DFT (r2SCAN) predicts that InAuNb6 [No. 53] has a B0 of 176 GPa.

DFT (r2SCAN) gives Pt3Y2LaSb3 [No. 156] a B0 of 99 GPa.

DFT (r2SCAN) gives TeSe2 [No. 2] a B0 of 13 GPa.

r²SCAN+rVV10 gives orthorhombic indium monosulfide a B0 of 35 GPa.